At the LAK level, Si substituting for C in a sheet of C (5.56% Si) (remark: doubtful) shows an ionization potential of 4.09 eV. According to GGA-PBE, the (11-20) surface of PbSi2Ge3 [P3m1, no. 156] (film thickness 6.2 Å) has a near-Fermi-level density of states (DOS, window half-width ≈ 0.2 eV) of 0.376 states/eV per atom.